First-principles data

* Cd6S5Se [P3m1, trigonal]: MACE-MPA-0 (machine-learned potential) E_form -0.64 eV per atom
* CsBaI3 [Pm-3m, cubic]: B3PW91 calculated E_g (direct) 4.925 eV
* Bi2Br3I3, sheet: HSE06@PBE (remark: doubtful) conduction band minimum below the vacuum level 3.86 eV
* ordered Hf0.5Ti0.5N [P-6m2, hexagonal]: DFT (PBEsol) (remark: doubtful) average v_F 4.031 10⁵ m/s